{"formula": "C12H12N2Te2", "sg": "P-1", "case": "uniaxial [001] strain of -1.5%", "xc": "r²SCAN+D3(BJ)", "CBM effective mass [m₀]": 1.34}
{"formula": "Ba5Bi2OS", "sg": "P4/mmm", "xc": "TASK", "orientationally averaged effective hole mass (harmonic average) [m₀]": 0.331}
{"formula": "NbZr4N4", "sg": "I4/m", "xc": "PBEsol+DMFT", "largest paramagnetic-state d-shell local moment at long times [Bohr magnetons]": 0.142, "largest instantaneous d-electron local moment [Bohr magnetons]": 1.664, "ratio of the quasiparticle effective mass to the band mass": 1.052}
{"formula": "CuLi8", "sg": "I4/mmm", "xc": "PET-OMat-S (machine-learned potential)", "single-crystal elastic constant C44 [GPa]": 11.72, "ν_VRH": 0.313, "longitudinal wave velocity of the polycrystalline aggregate [km s⁻¹]": 4.677, "isotropic aggregate V_S [km s⁻¹]": 2.439, "Debye temperature from elastic wave velocities [K]": 313.0}
{"formula": "CuMgSTe", "sg": "P4/mmm", "xc": "PBEsol+D3(BJ)", "mean atomic volume [Å³ per atom]": 18.6}
{"formula": "AlCuPt2", "sg": "Cmmm", "xc": "HSE06", "remark": "without LO-TO splitting", "highest Γ-point phonon frequency [1/cm]": 264}
{"formula": "Zn2InSb2", "sg": "I4/mmm", "xc": "PBEsol", "E_f [eV per atom]": 0.06}
{"formula": "PtYbAs", "sg": "P-62m", "case": "at 6 GPa", "xc": "LAK", "remark": "4f levels left out", "calculated band gap [eV]": 0.00}
{"formula": "Sc6AlGaO", "sg": "P4/nmm", "xc": "SevenNet-0 (machine-learned potential)", "bulk modulus B [GPa]": 106}
{"formula": "PtNb5", "sg": "C2/m", "xc": "PET-OMat-S (machine-learned potential)", "bulk modulus B [GPa]": 187}
{"formula": "PtCo2Fe5", "sg": "R3m", "xc": "EAM (force field)", "single-crystal elastic constant C44 [GPa]": 70.77, "ν_VRH": 0.331, "longitudinal wave velocity of the polycrystalline aggregate [km s⁻¹]": 5.551, "isotropic aggregate V_S [km s⁻¹]": 2.793, "Debye temperature from elastic wave velocities [K]": 413.3}
{"formula": "ZnHg2MgSe4", "sg": "R3m", "xc": "PET-OMat-S (machine-learned potential)", "Voigt–Reuss–Hill shear modulus [GPa]": 16.84, "Hill-averaged Young's modulus [GPa]": 44.92, "single-crystal elastic constant C11 [GPa]": 71.10, "single-crystal elastic constant C12 [GPa]": 33.19, "single-crystal elastic constant C13 [GPa]": 29.44, "single-crystal elastic constant C33 [GPa]": 79.05}
{"formula": "BePb3S2Se2", "sg": "R3m", "xc": "r²SCAN", "orientationally averaged effective hole mass (harmonic average) [m₀]": 0.674}
{"formula": "Zr4S5Se2Te", "sg": "P3m1", "case": "at 6 GPa", "xc": "SCAN", "remark": "doubtful: the average over energy may be far from the value at the Fermi level itself, and can even change the other way", "density of states within about 0.4 eV of the Fermi energy [states/eV per atom]": 0.379}
{"formula": "Al4TeSe5", "sg": "C2", "xc": "MACE-MPA-0 (machine-learned potential)", "Voigt–Reuss–Hill shear modulus [GPa]": 30.55, "Hill-averaged Young's modulus [GPa]": 79.73, "ν_VRH": 0.305, "longitudinal wave velocity of the polycrystalline aggregate [km s⁻¹]": 4.771, "isotropic aggregate V_S [km s⁻¹]": 2.527, "Debye temperature from elastic wave velocities [K]": 300.6}
{"formula": "Hg2Ge2Sb3P", "sg": "C2", "xc": "r²SCAN", "density of states within about 0.2 eV of the Fermi energy [states/eV per atom]": 0.022}
{"formula": "cubic GaLaO3", "xc": "TPSSh", "calculated band gap [eV]": 4.21, "experiment": "GaLaO3 (orthorhombic perovskite, Pnma): band gap 4.4 eV"}
{"formula": "CaPd2GeSi", "sg": "P4/nmm", "xc": "HSE06", "bulk modulus B [GPa]": 103}
{"formula": "Ga2SeS", "sg": "Cm", "xc": "HSE06+D3", "mean atomic volume [Å³ per atom]": 24.7}
{"formula": "Hf5S2Se6Te2", "sg": "P3m1", "case": "+2.4% biaxial strain parallel to (0001)", "xc": "rev-vdW-DF2", "mean atomic volume [Å³ per atom]": 26.1}
{"formula": "GaMnSm", "sg": "P4/nmm", "xc": "MACE-MPA-0 (machine-learned potential)", "min. optical phonon freq. at Γ (imag. as negative) [1/cm]": 64.41}
{"formula": "Sn4CdSe5", "sg": "I4/m", "case": "-1.5% biaxial strain parallel to (001)", "xc": "r²SCAN", "remark": "doubtful: the cells may differ in a second way, such as a distortion that only some of them made, so their differences needn't come from the stated change", "strain energy [meV atom⁻¹]": 3.543, "average in-plane normal stress (+ tensile, − compressive) [GPa]": -2.108}
{"formula": "CrTa4NbC6", "sg": "P2/m", "xc": "HISS", "calculated band gap [eV]": 0.00}
{"formula": "As3TeS2", "sg": "P-3m1", "xc": "HSE06+D3(BJ)", "calculated minimum vertical band gap [eV]": 0.711}